Calculated properties

Be3Mg3SeTe5 in P3m1
functional: HSE06 hybrid DFT
computed minimum direct band gap: 2.897 eV
direction-averaged hole mass m_h (harmonic mean): 0.521 m_e